* RbGaCuP2 (P-4m2): PET-MAD-S 1.6 (machine-learned potential) (remark: without LO-TO splitting) highest phonon wavenumber at q = 0 (without LO–TO splitting) 321 cm-1
* monoclinic GeSi<sub>2</sub>N<sub>4</sub> (#6), ε_[001] = -1.6%, uniaxial: SevenNet-0+D3(BJ) (machine-learned potential) strain energy 2.178 meV per atom, tension-positive uniaxial stress -3.926 GPa